At the PET-MAD-S 1.6 (machine-learned potential) level, In2BiSe (R-3m) shows a lowest q = 0 optical phonon frequency ν_opt (minus sign if imaginary) of 59.42 1/cm.
According to r2SCAN+D3(BJ), BiAs₃S₂Te₄ (R3m, No. 160) has a lowest q = 0 optical phonon frequency ν_opt (minus sign if imaginary) of -89.54 1/cm.
At the HSE06 hybrid DFT level, SrRuFeB₂ (I4̄m2, No. 119) shows a lowest q = 0 optical phonon frequency ν_opt (minus sign if imaginary) of 87.77 1/cm.
According to SevenNet-l3i5 (machine-learned potential), Nb₆C₂ON₃ (Cm, No. 8) has a lowest q = 0 optical phonon frequency ν_opt (minus sign if imaginary) of 126.6 1/cm.
According to DFT (PBEsol), Pd₃Au (I4/mmm, No. 139) (ε_biax = -2.25% in the (100) plane, all other strains zero) has a lowest q = 0 optical phonon frequency ν_opt (minus sign if imaginary) of 144.4 1/cm.
According to DFT (PBEsol), ScIn₂AlN₄ (Cmmm, No. 65) has a lowest q = 0 optical phonon frequency ν_opt (minus sign if imaginary) of 101.2 1/cm.
According to HSE06 hybrid DFT, AgGaCl₃Br (P1, No. 1) (-1% [100] uniaxial strain) has a lowest q = 0 optical phonon frequency ν_opt (minus sign if imaginary) of 24.52 1/cm.
At the r2SCAN meta-GGA level, Rb₂MgSiSe₄ (I4̄2m, No. 121) shows a lowest q = 0 optical phonon frequency ν_opt (minus sign if imaginary) of 54.34 1/cm.
At the HSE06 hybrid DFT level, MnNi₇ (Fm3̄m, No. 225) (-0.75% isotropic strain within the (001) plane) (remark: doubtful: the cells may be in different spin or electronic states, so their differences needn't come from the stated change) shows a lowest q = 0 optical phonon frequency ν_opt (minus sign if imaginary) of 140.6 1/cm.
According to DFT (PBEsol), KHg₂InSe₄ (I222, No. 23) has a lowest q = 0 optical phonon frequency ν_opt (minus sign if imaginary) of 34.33 1/cm, a mean clamped-ion dielectric constant of 7.013 and a long-wavelength index of refraction (isotropic average) of 2.648.
According to MACE-MPA-0 (machine-learned potential), Sc₃HfN₄ (Cmmm, No. 65) has a lowest q = 0 optical phonon frequency ν_opt (minus sign if imaginary) of 143.2 1/cm.
At the HSE06 hybrid DFT level, Zr₄CN₃ (R3̄m, No. 166) shows a lowest q = 0 optical phonon frequency ν_opt (minus sign if imaginary) of 125.0 1/cm.
At the PET-OMat-S (machine-learned potential) level, Sn₅GeSi₃C (Cm, No. 8) (ε_biax = -4.5% in the (001) plane, all other strains zero) shows a lowest q = 0 optical phonon frequency ν_opt (minus sign if imaginary) of 34.77 1/cm.
At the MACE-MPA-0 (machine-learned potential) level, Ca₂ScTaO₆ (I4/m, No. 87) shows a lowest q = 0 optical phonon frequency ν_opt (minus sign if imaginary) of -152.8 1/cm.
According to r2SCAN+D3(BJ)-ATM, RbK₂NaBr₄ (P2/m, No. 10) (+3% isotropic strain within the (001) plane) has a lowest q = 0 optical phonon frequency ν_opt (minus sign if imaginary) of 36.86 1/cm, a mean clamped-ion dielectric constant of 2.494 and a long-wavelength index of refraction (isotropic average) of 1.579.
At the r2SCAN meta-GGA level, wurtzite magnesium selenide (P6₃mc, No. 186) (ε_biax = +2% in the (0001) plane, all other strains zero) shows a lowest q = 0 optical phonon frequency ν_opt (minus sign if imaginary) of 64.23 1/cm, a mean clamped-ion dielectric constant of 4.231, a long-wavelength index of refraction (isotropic average) of 2.057 and a refractive index difference ne − no of 0.022. When unstrained MgSe (phase not stated) is measured, the refractive index is 2.42 (at 589 nm). When unstrained MgSe (rock-salt, Fm-3m) is measured, the electronic permittivity is 5.95.
At the r2SCAN meta-GGA level, K₄BaSnSe₂Te₂ (Pm, No. 6) shows a lowest q = 0 optical phonon frequency ν_opt (minus sign if imaginary) of 31.88 1/cm, a mean clamped-ion dielectric constant of 4.212 and a long-wavelength index of refraction (isotropic average) of 2.052.
According to vdW-DF3-opt1, tetraarsenic triselenide (R3̄m, No. 166) (at 6 GPa) has a lowest q = 0 optical phonon frequency ν_opt (minus sign if imaginary) of 59.33 1/cm.
At the HSE06 hybrid DFT level, Ta₂TiSi₂C₅ (P3m1, No. 156) shows a lowest q = 0 optical phonon frequency ν_opt (minus sign if imaginary) of 56.52 1/cm.
According to rVV10, PtCl₃I (C2/m, No. 12) (ε_biax = +2.4% in the (001) plane, all other strains zero) has a lowest q = 0 optical phonon frequency ν_opt (minus sign if imaginary) of 50.21 1/cm.
According to r2SCAN+D3(BJ), K₂CdGeO₄ (I4̄, No. 82) has a lowest q = 0 optical phonon frequency ν_opt (minus sign if imaginary) of 82.30 1/cm, a mean clamped-ion dielectric constant of 3.047, a long-wavelength index of refraction (isotropic average) of 1.746 and a refractive index difference ne − no of -0.041.
According to HSE06 hybrid DFT, Rh₂CuAl (P4/mmm, No. 123) (remark: doubtful: differences from other cells or methods may come from unequal k-meshes, smearings or other settings) has a lowest q = 0 optical phonon frequency ν_opt (minus sign if imaginary) of 102.3 1/cm.
According to HSE06 hybrid DFT, Y₂Sc₃In₂N₇ (R3m, No. 160) (-3% isotropic strain within the (0001) plane) has a lowest q = 0 optical phonon frequency ν_opt (minus sign if imaginary) of 68.01 1/cm.
According to DFT (PBEsol), zinc-blende beryllium selenide (F4̄3m, No. 216) (+1.2% isotropic strain within the (111) plane) has a lowest q = 0 optical phonon frequency ν_opt (minus sign if imaginary) of 495.5 1/cm.